| formula | space group | theory | K_0 [GPa] |
|---|---|---|---|
| WTaPd4 | P4/mmm, No. 123 | PET-OMAD-S (machine-learned potential) | 219 |
| La3YSe4 | Pm-3m, No. 221 | PBEsol | 80 |
| Y3PdMg2 | P4/mmm, No. 123 | HSE06 | 53 |
| BaLa2Zn2 | Cmmm, No. 65 | PBEsol | 24 |
| Sc2HfZnN | P4/mmm, No. 123 | PET-OMat-S (machine-learned potential) | 119 |
| NaAuTe | F-43m | optB88-vdW | 51 |
| Cu3In4 | Cmmm | PET-OMAD-S (machine-learned potential) | 72 |
| BaSr2Al3Sn3H3 | R3, No. 146 | MACE-MPA-0 (machine-learned potential) | 42 |
| Ta2PtPd | Cmmm, No. 65 | HSEsol | 263 |
| Ba2CaAl | P4mm, No. 99 | HSE06 | 14 |
| BaCaZnBi2 | Cmc21 | PBEsol | 35 |
| BaRhGa | P4/nmm, No. 129 | HSE06 | 22 |
| KNaCd2Bi2 | P4mm, No. 99 | PET-MAD-S 1.6 (machine-learned potential) | 22 |
| AgCuAl2 | Cmme | PBEsol | 112 |
| Zr4AgAu3Zn4 | Imm2, No. 44 | SevenNet-0 (machine-learned potential) | 115 |
| VPd | P4/nmm, No. 129 | PET-OMat-S (machine-learned potential) | 179 |
| In2Ga3AlP6 | P-4m2, No. 115 | SG4 | 80 |
| HgCu2SiS2Se2 | Fmm2, No. 42 | r2SCAN | 71 |
| Ti10PbSi | C2/m, No. 12 | PET-OMAD-S (machine-learned potential) | 113 |
| Nb3C2 | C2/m, No. 12 | PET-MAD-S 1.6 (machine-learned potential) | 219 |
| Sc2InAlN4 | P3m1 | PET-OMAD-S (machine-learned potential) | 145 |
| BaPdSiGe2 | I4mm, No. 107 | HSE06 | 80 |
| ScIn2AlN4 | C2/m, No. 12 | PBEsol | 200 |
| TiAgZn | P-6m2 | PBEsol | 123 |
| Sr2Si3GeO10 | P-1, No. 2 | MACE-MPA-0 (machine-learned potential) | 141 |
| NbSn3Se8 | P2/m, No. 10 | rVV10 | 35 |
| SrCaS2 | R-3m | PET-OMAD-S (machine-learned potential) | 56 |
| In2Si2Te3S3 | Cm, No. 8 | SevenNet-l3i5+D3(BJ) (machine-learned potential) | 28 |
| CuIn2PSe2 | I-4m2, No. 119 | PBEsol | 64 |
| ZrIr2Li | P4/mmm | HSE06 | 185 |
| VRuCu2 | P4/mmm, No. 123 | MACE-MPA-0 (machine-learned potential) | 185 |
| Lu4C3 | I-43d, No. 220 | SevenNet-l3i5 (machine-learned potential) | 114 |